Calculated properties

Q: What does HSE give for a neutral Mg_Pd center (12-fold site) in tetragonal MgPd5Ga [P4/mmm, No. 123] (simulation box of 28 atoms)?
A: The average DOS within approximately ±0.4 eV of the Fermi level is 0.249 states/eV per atom.